Computed values

HSE06 predicts that lutetium oxyselenide (Lu2O2Se) (P-3m1) has a computed smallest direct gap of 3.14 eV and a computed Eg (with SOC) of 2.89 eV.